Calculated properties

Task: estimate the HSE06-D3(BJ)//r2SCAN+rVV10 result for the etch step (*Si)2(*SiH)SiF + HF(g) + H2O(g) → (*Si)(*SiH)SiF2 + *SiH + H2O(g) (HF breaking the Si-Si back bond, with H2O as the proton's relay; doped with As; As in place of a subsurface Si, two bonds from the site) on H/Si(100)-(2×1) with H-Si-Si-H dimers (A_cell = 1.18 nm²) (remark: a state is metallic, and so sensitive to the k-mesh; for very heavy doping, and the dopant's effect is uncertain by about 0.1 eV; its electronic state is in doubt; its k-points omit Γ, so the gap may be too wide).
Answer: calculated E_LUMO − E_HOMO of the reacted thin slab (surface states counted, any gas product removed) 0.06 eV

Task: estimate the HSE06-D3(BJ)//r2SCAN+rVV10 result for the reaction O-Hf(OiPr)3* → O-Hf(OH)(OiPr)2* + MeCH=CH2 (alkene elimination; following O-H* + Hf(OiPr)4 → O-Hf(OiPr)3* + iPrOH; the grafted Hf is bonded to one O and one OH of the surface) on hydroxylated α-cristobalite SiO2(101) (single silanols, 4.9 OH/nm²) (A_cell = 1.63 nm²).
Answer: calculated pre-reaction bandgap of the thin slab with surface states included 6.13 eV, position of the slab's highest filled level on the vacuum scale prior to the reaction step -7.28 eV, lowest unoccupied eigenvalue of the slab prior to the step (E_vac = 0) -1.15 eV, calculated thin-slab band gap with surface states for the product surface after any gaseous product has desorbed 5.95 eV, slab HOMO energy vs. vacuum after reaction (any gas-phase product removed) -7.20 eV and lowest unoccupied orbital energy of the slab on the vacuum scale after the step, once any gaseous product has left -1.24 eV